DFT results

NbN (Fm-3m), under a constant hydrostatic pressure of 4 GPa, in tension along [111], other stresses relaxed, stress and strain counted from the hydrostatic state
functional: r2SCAN meta-GGA
remark: in r2SCAN the structure is unstable, or nearly so, even before it's strained
shortest Nb–N bond length at peak stress among bonds present in the unstrained crystal: 2.53 Å
maximum Nb–N bond length at peak stress (bonds as defined in the unstrained crystal): 2.53 Å

(2×1)-reconstructed Si(100) surface with each dimer atom capped by one Cl, F atom (in F2Si; bonded to Si; one of 2 alike) of reacted SiF2 (turned into ClF2Si (with Cl from the slab, on Si)), surface concentration Γ = 0.85 nm⁻²
functional: PBEsol ΔSCF on r2SCAN+rVV10 geometries
remark: not checked against measurements; other products may be lower
F 1s binding energy shift relative to F bonded to Si in gas-phase SiF2: -1.59 eV

diffusion of the interstitial O along the (103)[010] symmetric tilt grain boundary in C11b WSi2
functional: RPBE
remark: not checked against measurements
migration barrier along [010]: 0.54 eV
migration barrier along [-301]: 1.80 eV
lowest activation energy for migration along the boundary minus that in the bulk: -0.33 eV
migration barrier in the easiest direction minus the bulk's, plus the segregation energy: -1.63 eV

In2O3 in the amorphous phase, O atom (of those within 4 Å) whose 1s level changes most at an O vacancy (charge +2)
functional: HSE06 ΔSCF on r2SCAN geometries
remark: not checked against measurements; a learned potential made the glass; some sites aren't minima in HSE06; some sites include a lasting rearrangement of the glass
intersite spread in the chemical shift of the O 1s photoelectron binding energy (1σ, 29 sites): 0.40 eV

4H-carborundum (P6_3mc), B_{Si}-Al_{Si}, 4H polytype, charge 0, on the Si site with 4 C at 1.88 to 1.89 Å and the Si site with 4 C at 1.89 to 1.90 Å, atom: B with 3 C at 1.60 to 1.66 Å, part of the defect
functional: PBEsol ΔSCF on r2SCAN geometries
remark: such values missed their lab check, which had only other elements; less sure, as charge may have moved towards the hole
B 1s core-level shift with respect to B_Si in the -1 charge state: 0.52 eV

amorphous SiO2 surface carrying 4.1 × 10¹⁴ OH/cm², band of the O-H stretch of hydrogen-bonded OH bonded to Si (the higher in wavenumber of 2 such; one mode per cell) at the reacting site after the step O-H* + O-Ru(C5H5)* → (O)2Ru* + CpH (earlier: RuCp2 binds at O-H and loses Cp as CpH), cell covering 1.5 square nanometres
functional: DFT (PBEsol)
remark: such values missed their lab check in r2SCAN+rVV10; one small patch, and a learned potential made the glass; the product may have lower forms
harmonic frequency: 3475 cm-1

clean rutile TiO2(110), ordered monolayer of the phosphonic acid C11H23O3P (R-PO(OH)2 → RPO3H* + H*, R = undec-10-enyl, H* on a surface anion), molecular coverage 3.49 nm⁻², 2 per periodic cell
functional: rev-vdW-DF2
remark: this kind of calculation missed its lab check; sensitive to the slab's thickness; protons moved, so the layer isn't quite the equation's product
d_SAM (top uncoated-surface atom to top adsorbate atom, excl. H): 10.6 Å

HfO2 (polar orthorhombic, No. 29) doped with Sc and V on 9.38% and 9.38% of the cation sites respectively, at zero stress, single quasirandom Hf26Sc3V3O64 supercell without domain walls, tensor axes: 1 long axis, 3 along P (P = 0 in fluorite)
functional: r2SCAN+rVV10
remark: functionals disagree widely
clamped-ion piezoelectric constant e33: 0.57 C/m2
piezoelectric tensor component e33, internal-displacement contribution: -2.42 C/m2

a-In-Ga-O (cation ratio In:Ga = 2:1), H atom (neighbours In at 1.74 Å (which has 5 O); nearest O at 2.53 and 2.55 Å) at interstitial H (charge -1; as H on metal; nearest metals In at 1.7 Å, In at 2.7 Å, In at 2.9 Å, In at 3.3 Å and In at 3.4 Å)
functional: LAK on r2SCAN geometries
remark: such values missed their lab check, which had only other elements; a learned potential made the glass; usually not the lowest form at this charge; includes a lasting rearrangement of the glass
²H quadrupolar coupling constant (C_Q): 0.064 MHz
electric-field-gradient (EFG) asymmetry η: 0.02

a-In-Ga-O (cation ratio In:Ga = 1:2), Ga atom (bonded to 5 O; 2.56 Å from the defect) at an O vacancy holding one H (charge -1; as H on metal; the missing O was bonded to 1 In and 2 Ga; nearest metals Ga at 1.5 Å, In at 1.6 Å, Ga at 2.3 Å, Ga at 3.3 Å and In at 3.4 Å)
functional: r2SCAN meta-GGA
remark: not checked against measurements; a learned potential made the glass; metals trap two of the electrons, and in HSE06 such forms are almost never as stable as charge +1; without the cell's charged background, about 0.2 eV higher per unit of positive charge; with the core hole its sign may differ
Ga 1s XPS binding energy shift (initial-state approximation) referenced to the mean of all Ga sites in the defect-free film: 0.40 eV
initial-state gallium 1s core-electron binding energy minus that of the same atom without the defect: 0.21 eV

Zn segregated at the Σ3 (112)[1-10] symmetric tilt grain boundary in fcc Ir, area per solute atom of 0.72 nm²
functional: DFT (PBEsol)
remark: the same calculation in r2SCAN missed its lab check
E_seg at the most favorable segregation site, relative to a substitutional site in bulk Ir (negative if bound): -0.15 eV

splitting of Ti(CH3)Cl2* into TiCl2* + CH3* on the mixed nitrogen/titanium-terminated TiN(100) surface
functional: rev-vdW-DF2
remark: this method puts whole depositions too far uphill
energy change of the surface reaction, each species adsorbed on its own: 0.67 eV